Calculated properties

[PBEsol (partly with r2SCAN force constants) + T-matrix and Boltzmann transport] α-Al2O3 (R-3c), Al-site Na, defect charge -2, concentration 1e20 cm⁻³, carrier-phonon scattering not included (remark: the same calculation in r2SCAN missed its lab check on dopants that give free carriers; the defect's scattering is probably a little low): average phonon-defect scattering rate at 2 THz due to force-constant changes only = 0.43 ns⁻¹, average phonon-defect scattering rate at 3 THz due to force-constant changes only = 2.3 ns⁻¹, average phonon-defect scattering rate at 4 THz due to force-constant changes only = 8.6 ns⁻¹, average phonon-defect scattering rate at 6 THz due to force-constant changes only = 97 ns⁻¹, average phonon-defect scattering rate at 8 THz due to force-constant changes only = 110 ns⁻¹, average phonon-defect scattering rate at 12 THz due to force-constant changes only = 160 ns⁻¹
[r2SCAN] rock salt AlN with Gd on 8.33% of the cation sites, stress-free, one quasi-random Al44Gd4N48 cell (remark: the same calculation in r2SCAN+rVV10 missed its lab check): energy relative to the wurtzite phase = 421.0 meV per formula unit
[LAK on r2SCAN geometries] amorphous multicomponent oxide with In, Ga and Zn cations in a mole ratio of 1:2:1, O atom (bonded to 2 Ga and 1 Zn; to 1 In, 2 Ga and 1 Zn without the defect; 2.02 Å from the defect) at interstitial H (charge -1; as a hydroxyl; nearest metals Ga at 2.4 Å, Zn at 2.5 Å, Zn at 2.5 Å, In at 2.6 Å and Ga at 2.8 Å) (remark: such values missed their lab check; a learned potential made the glass; metals trap two of the electrons, and in HSE06 such forms are almost never as stable as charge +1): electric quadrupole coupling constant C_Q of the O-17 nucleus = 3.31 MHz
[binary-encounter-Bethe (BEB) theory on Hartree-Fock orbitals with an ωB97M-V threshold] gaseous WO2(OH), name: hydroxodioxotungsten (remark: not checked against measurements; Hartree-Fock's electronic state may differ from DFT's): electron-impact TICS at 70 eV = 7.89 Å², electron-impact TICS at 100 eV = 8.13 Å², electron-impact TICS at 200 eV = 7.04 Å², electron-impact TICS at 500 eV = 4.44 Å², electron-impact TICS at 1000 eV = 2.77 Å²
[r2SCAN] amorphous multicomponent oxide with In, Ga and Zn cations in a mole ratio of 5:1:3, O atom (bonded to 2 In and 1 Ga; 3.60 Å from the defect) at an O vacancy (charge 0; the missing O was bonded to 1 Ga and 2 Zn; nearest metals Ga at 1.6 Å, Zn at 1.7 Å, Zn at 1.8 Å, In at 3.0 Å and Ga at 3.4 Å) (remark: such values missed their lab check; a learned potential made the glass; the sign means little, as η is near 1): electric quadrupole coupling constant C_Q of the O-17 nucleus = -4.49 MHz, quadrupolar asymmetry parameter ηQ = 0.95
[transition-state theory on r2SCAN+rVV10] amorphous Si3N4 with 4.3 NH2 and 4.3 NH per nm², reaction Mo(MeCp)(CO)2(NO) → Mo(MeCp)(CO)(NO)* + CO (Mo(MeCp)(CO)2(NO) = dicarbonyl(methylcyclopentadienyl)(nitrosyl)molybdenum) at a full inhibitor layer of acetylacetone (enol) (bound by Hacac + NH2* → C5H7O2* + NH3; 3.4 per nm²), 1.16 nm² cell, gas at 10 Pa (remark: not checked against measurements; from a constrained structure, not a true saddle; its edge-sharing tetrahedra may be unusually reactive; one patch of a glass that a learned potential made; the final products' energy is unknown; the slab has a lower form; with estimated vibrations): log10 of the site-normalized net reaction rate in s⁻¹ at 150 °C, with competing channels neglected = -51.6, log10 of the site-normalized net reaction rate in s⁻¹ at 250 °C, with competing channels neglected = -42.0, log10 of the site-normalized net reaction rate in s⁻¹ at 350 °C, with competing channels neglected = -35.5
[detailed balance with unit sticking on rev-vdW-DF2] Al(iPr-amd)Cl2 adsorbed on Al/Ni-terminated NiAl(110), iPr-amd: N,N'-diisopropylacetamidinate (remark: this method missed its lab check on binding energies): log10 k_des(200 °C) in s⁻¹ = 8.3, log10 k_des(300 °C) in s⁻¹ = 10.3, log10 k_des(400 °C) in s⁻¹ = 11.7
[r2SCAN-D4//ωB97X-D3(BJ)] gaseous FeBr, name: iron monobromide (remark: not checked against measurements; a ground state's spin is unsure): vertical ionization potential = 7.98 eV, IE_ad = 7.83 eV, vertical first electron affinity = 1.72 eV, adiabatic electron affinity = 1.73 eV
[PBE0-D3(BJ)//ωB97X-D3(BJ)] Cl⁻ production by DEA to gas-phase RuCl2Br2 with RuClBr2 as the neutral fragment (remark: not checked against measurements): thermochemical threshold at 0 K = -1.04 eV
[rev-vdW-DF2//r2SCAN+rVV10] OH-terminated amorphous SiO2 (4.1 OH nm⁻²), reaction O-H* + GeCl4 → O-GeCl3* + HCl, surface cell area 1.45 nm² (remark: r2SCAN+rVV10 missed its lab check on barriers; a higher saddle may lie on the way; one patch of a glass that a learned potential made; the slab has a lower form): transition-state energy relative to the separated reactants = 0.47 eV
[B2GP-PLYP-D3(BJ)//ωB97X-D3(BJ)] gas-phase dissociative ionization e⁻ + Nb(NtBu)H2 → Nb(NtBu)H + H⁺ + 2 e⁻ (remark: not checked against measurements): thermochemical threshold at 0 K = 16.53 eV
[rev-vdW-DF2] CNC(CH2)NC on O/Rh(111) at an O precoverage of 9.9 atoms/nm², supercell area of 1.01 nm² (remark: the layer rearranges into a higher form than its reference, and a lower one may exist; the search may have missed a lower arrangement of the layer): net adsorbate charge (Bader partitioning of the electron density) = -0.19 e, change in work function due to adsorption = -0.96 eV, maximum harmonic vibrational wavenumber of the adsorbate = 3207 cm^-1
[r2SCAN] t-phase ZrO2 (P42/nmc) with 6.25% Al (cation-site basis) and 1.56% compensating O vacancies (O-site basis), epitaxially strained to the (111) plane of the polar phase at -1% biaxial strain, in its own lowest-energy orientation, single Zr30Al2O63 SQS (remark: not checked against measurements): pseudocubic lattice parameter, shortest axis = 5.071 Å, intermediate pseudocubic lattice parameter = 5.079 Å, long-axis lattice parameter of the pseudocubic cell = 5.238 Å
[ωB97M-V//ωB97X-D3(BJ)] gaseous WSF, name: fluorosulfidotungsten: GS spin multiplicity = 4
[transition-state theory on optB88-vdW//r2SCAN+rVV10] W(110) (clean surface), reaction MoCl5 → MoCl4* + Cl* at a full inhibitor layer of benzotriazole (bound by benzotriazole → C6H5N3*; 2.0 per nm²), lateral cell area 1.48 nm², under 10 Pa of gas (remark: not checked against measurements; an unconfirmed saddle; the inhibitors move aside, over an unknown barrier; with estimated vibrations): log10 of the rate constant of the reverse reaction in s⁻¹ at 400 °C = 9.7, log10 γ (γ = reaction probability per collision) at 400 °C = 0.0
[transition-state theory with Eckart tunneling on r2SCAN-D4//ωB97X-D3(BJ)] gas-phase reaction HfCl4 + SiH(NH2)3 → HfHCl3 + SiCl(NH2)3, second reactant: a molecular model of a hydride on nitride; surface modeled: silicon nitride (remark: not checked against measurements; in ωB97M-V at 300 °C it's limited by the products' separation, so only an upper bound; the pair has a much lower bound form, so the molecule may stay on the site instead; another of the model's groups binds in the highest saddle, which may lie too low; a lower saddle may exist; overstated, as the saddle lies below the reactants; the pair may be trapped as a complex): log₁₀[k∞(100 °C)/(cm³ molec⁻¹ s⁻¹)] = -21.0, log₁₀[k∞(200 °C)/(cm³ molec⁻¹ s⁻¹)] = -18.3, log₁₀[k∞(300 °C)/(cm³ molec⁻¹ s⁻¹)] = -16.8, log₁₀[k∞(400 °C)/(cm³ molec⁻¹ s⁻¹)] = -16.3